Computed values

formula; space group; system; theory; result
C49-titanium disilicide; -; at T = 600 K; DFT-r2SCAN; "frequency ω at which the normalized cumulative κL reaches 50% 198 cm-1; frequency ω at which the normalized cumulative κL reaches 90% 303 cm-1"
Mn3Ni2; P4/mmm; -; DFT-r2SCAN; "rms thermal displacement of Mn atoms parallel to c at 298 K 0.079 Å; r.m.s. amplitude of thermal vibration of Mn transverse to the c-axis at T = 298 K 0.071 Å; rms thermal displacement of Ni atoms parallel to c at 298 K 0.073 Å; r.m.s. amplitude of thermal vibration of Ni transverse to the c-axis at T = 298 K 0.068 Å"
ScZr2N3; Immm; -; DFT-r2SCAN; "relative increase in electrical resistivity with temperature at 300 K 0.46 % per K; electrical resistivity at 77 K 0.82 μΩ cm; 8 nm wire resistivity at 300 K along the best of three axes 20 μΩ cm; current-weighted MFP at 300 K 7.8 nm; Drude lifetime τD at T = 300 K 7.8 fs; electronic heat conductivity λe at 300 K by the Wiedemann–Franz–Lorenz law 56 W/m-K"
ZnAlON; Pca2_1; at T = 600 K; DFT-r2SCAN; "median speed of heat-carrying phonons along the lowest-κ direction 2.6 km s⁻¹; median lifetime of heat-carrying phonons along the direction of lowest thermal conductivity 31 ps"
anti-bixbyite trimagnesium dinitride; -; -; DFT-r2SCAN; "Fröhlich α for holes 4.4; Fröhlich α for electrons 0.62"
Rh2Al9; P2_1/c; at T = 300 K; DFT-r2SCAN; "frequency ω at which the normalized cumulative κL reaches 50% 61 cm-1; frequency ω at which the normalized cumulative κL reaches 90% 143 cm-1"
ThAl4C4; I4/m; -; HSE06+SOC; "intrinsic Seebeck coefficient at 300 K with DOS scattering 14 uV/K; intrinsic Seebeck coefficient at 600 K with DOS scattering -140 uV/K; intrinsic Seebeck coefficient at 900 K with DOS scattering -174 uV/K"
RbBaPO4 (rubidium barium orthophosphate); Pnma; at T = 300 K; DFT-r2SCAN; "frequency below which phonons contribute 50% of κL in 100 nm grains 50 cm-1; frequency below which phonons contribute 90% of κL in 100 nm grains 181 cm-1"
Bi6WO12; R-3; -; r2SCAN+rVV10; average volume per atom 15.2 Å^3/atom
BaMg3Sn2; C2/m; -; DFT-r2SCAN; "average phonon frequency of the Ba atoms 70 cm-1; average phonon frequency of the Mg atoms 191 cm-1; average phonon frequency of the Sn atoms 96 cm-1"
MnPSe3 (manganese selenophosphate); R-3; at T = 600 K; r2SCAN+rVV10; "lattice thermal conductivity κL 1.5 W/m-K; κ_lat without phonon-isotope scattering 1.5 W/m-K; phonon thermal conductivity κph in grains of size 100 nm 1.3 W/m-K; thermal diffusivity of the lattice 0.89 mm²/s; heat capacity at constant volume (Cv) 1.73 MJ/(m³ K); heat-capacity-weighted anharmonic linewidth-to-frequency ratio in percent 4.3"
CrBON; Pmc2_1; at T = 600 K; DFT-r2SCAN; "lattice thermal conductivity κL of an individual 100 nm crystallite along the a axis 16 W/m-K; lattice thermal conductivity along the b axis within a single 100 nm grain 5.7 W/m-K; grain-interior phonon thermal conductivity parallel to c at 100 nm grain size 6.6 W/m-K"